| Formula | Space group | Case | Theory | Remark | Result |
|---|---|---|---|---|---|
| ZrAl | Cmcm | native Zr interstitial, interstitial void site, not a split interstitial, lowest-energy configuration found | r²SCAN | - | ΔV_rel, 96-site supercell 22.7 Å^3 |
| SiO2(101) surface in the α-cristobalite phase with a silanol number of 4.9 OH/nm² (single silanols) | - | etch step (*CH2)(*O)2SiF + HF(g) → (*CH2)(*O)SiF2 + *OH (HF breaking the Si-O back bond; CH2 in place of one of the site's O neighbours), supercell cross-section 1.63 nm² | HSE06-D3(BJ)//r2SCAN+rVV10 with a ωB97M-V cluster correction | r2SCAN+rVV10 missed its lab check on barriers | reaction barrier measured from the adsorbed initial state 1.72 eV; barrier height relative to the separated reactants 1.02 eV; backward barrier 0.85 eV |
| reaction SiCl3CH2CHCH2(a) → SiCl2CH2CHCH2(a) + Cl(a) on δ-Ni2Si(100), Ni termination, b < a < c axis convention | - | - | harmonic transition-state theory on RPBE//rev-vdW-DF2 | - | log10 of the rate constant of the forward reaction in s⁻¹ at 200 °C 6.6; log10 of the rate constant of the forward reaction in s⁻¹ at 300 °C 7.6; log10 of the rate constant of the forward reaction in s⁻¹ at 400 °C 8.3; log10 of the site-normalized backward rate constant in s⁻¹ at unit coverages, 300 °C -0.4; base-10 logarithm of the reactive sticking coefficient at 300 °C -8.3 |
| SiBCN glass (H atomic fraction 8%, model stoichiometry Si28B24N54C8H10) | - | reaction Si-N + H2O → Si-OH + H-N of one molecule with one Si-N bond, one 1.86 Å Si-N bond singled out for a low TS, attacked Si center bearing 3 N and 1 C, outgoing N attached to 3 Si with its other bonds 107° and 119° from the one that breaks | r2SCAN+rVV10 | this method missed its lab check on reaction energies; the glass is a bond-switching model; this glass's gap and easiest reactions may be those of defects | energy change on reaction, starting from the free gas and the gas-free glass (negative when favoured) -1.86 eV |
| amorphous ternary oxide containing indium and zinc in a mole ratio of 1 to 5 | - | O atom (bonded to 2 In and 2 Zn; 3.26 Å from the defect) at interstitial H (charge -1; as a hydroxyl; nearest metals Zn at 2.3 Å, Zn at 2.4 Å, Zn at 2.4 Å, Zn at 2.5 Å and In at 2.8 Å) | r²SCAN | not checked against measurements; a learned potential made the glass; it may ionize in a larger cell; metals trap two of the electrons, and in HSE06 such forms are almost never as stable as charge +1; without the cell's charged background, about 0.2 eV higher per unit of positive charge; with the core hole its sign may differ | initial-state ΔBE(O 1s) vs. the O mean in the defect-free film 0.33 eV; change in the atom's initial-state O 1s binding energy on introducing the defect 0.02 eV |
| a-InGaZnO4 (cooling rate 3 K/ps) | - | Ga atom (bonded to 4 O; 3.77 Å from the defect) at an O vacancy (charge 0; the missing O was bonded to 1 In, 1 Ga and 2 Zn; nearest metals In at 1.5 Å, Ga at 1.8 Å, Zn at 2.2 Å, Zn at 2.7 Å and Ga at 3.5 Å) | r²SCAN | not checked against measurements; a learned potential made the glass; includes a lasting rearrangement of the glass; with the core hole its sign may differ | initial-state ΔBE(Ga 1s) vs. the Ga mean in the defect-free film -0.38 eV; change in the atom's initial-state Ga 1s binding energy on introducing the defect -0.35 eV |
| gas-phase ligand exchange SiHCl3 + Al(N(CH3)2)3 → SiHCl2N(CH3)2 + Al(N(CH3)2)2Cl | - | - | ωB97X-D3(BJ) | - | new Si–N bond length in the first product 1.69 Å; Mayer bond order (MBO) of the newly formed Si–N bond in the first product 1.24; Hirshfeld charge of Si in the first product 0.37 e; length of the new aluminum–chlorine bond in the second reaction product 2.10 Å; MBO(Al–Cl) for the new bond in the second product 1.13; partial atomic charge of aluminum in the second product (Hirshfeld method) 0.57 e |
| surface reaction AlH(CH3)2Cl* + TiCl3* ⟶ Al(CH3)2Cl* + TiHCl3* on the Al-terminated Al3Ti(110) slab | - | - | r2SCAN+rVV10//rev-vdW-DF2 | the same calculation in rev-vdW-DF2 missed its lab check; may include the slab's own magnetism; further bonds break past the saddle | reaction barrier referenced to the separately adsorbed reactants 0.74 eV |
| HfCp(NMe2)3 adsorbed on bare α-MoO3(010) | - | non-dissociative adsorption, θ = 0.77 nm⁻² | rev-vdW-DF2//r2SCAN+rVV10 | not checked against measurements; the gap nearly closes, so it's sensitive to the cell and method | electronic adsorption energy ΔE_ads, exothermic negative -1.17 eV |
| TiO2 (anatase, 8 f.u. cell, 2 Ce in place of Ti) | - | stress-free P-1 structure, one SQS configuration, indexed on the ideal anatase cell with a ≤ b | LDA | the same calculation in PBEsol on the r2SCAN+rVV10 structure missed its lab check; the anatase cell is partly reconstructed | a-axis high-frequency permittivity ε_∞ 6.59; optical dielectric constant along the b axis 7.14; optical permittivity ε_∞ along c 6.33 |
| hydroxylated monoclinic ZrO2(-111), with 4.5 bridging OH per nm² | - | C atom (in C5HF6O2; bonded to O and 2 C; one of 2 alike) of reacted hexafluoroacetylacetone (enol) (split into C5HF6O2 (on Zr) and H (on O)), coverage 0.75 per nm² | HSE06 ΔSCF on r2SCAN+rVV10 geometries | not checked against measurements; other products may be lower; less sure, as electrons probably drifted into a level that the hole pulls down | C 1s core-level shift vs. gas-phase hexafluoroacetylacetone (reference C bonded to O and 2 C, 1.23, 1.43 and 1.54 Å from its non-H neighbours) -1.70 eV |
| individual Ca atom on a free-standing 1H-WS2 membrane with a single-atom W vacancy | - | adsorption geometry, 80-atom sheet under periodic boundary conditions | r2SCAN+rVV10 | - | highest occupied eigenvalue aligned to the electrostatic vacuum potential on the atom's side -4.51 eV; LUMO energy relative to the vacuum level on the atom's side -4.13 eV |
| bare NiSi(010), in the setting Pnma, whose b is the shortest axis | - | Cl atom (in CH3Cl2Si; bonded to Si) of reacted SiMeCl3 (split into CH3Cl2Si (on Ni and Si) and Cl (on Si)), coverage 0.89 per nm² | r2SCAN+rVV10 | the thin slab distorts; the surface is metastable, as it has a lower form; other products may be lower | r(Cl-Si) 2.06 Å; vertical distance above the highest heavy atom of the adsorbate-free surface 3.1 Å |
| bare TiN(100) surface | - | methoxo(methyl)bis(methylcyclopentadienyl)hafnium adsorbed, at a gas pressure of 10 Pa, in a 1.16 nm² simulation cell | transition-state theory on rev-vdW-DF2//r2SCAN+rVV10 | not checked against measurements | log10 of the equilibrium fractional coverage of the molecular (non-dissociated) precursor state at 250 °C, ignoring its reactions -7.1 |
| splitting of chemisorbed CH3C(CH)O into adsorbed CH3C(C)O and a hydrogen adatom on Al-terminated RuAl(100) | - | - | rev-vdW-DF2 | this method missed its lab check; a much lower path may exist | E_a from the adsorbed reactant 1.46 eV |
| w-AlN:Sc with Sc at 37.5% of cation sites | - | stress-free, single Al30Sc18N48 special quasirandom structure, lowest-barrier path found without constraints for polarization reversal in 48 formula units | r2SCAN+rVV10 | not checked against measurements; its saddle is one of uniform reversal | energy barrier for polarization reversal 56.8 meV per formula unit |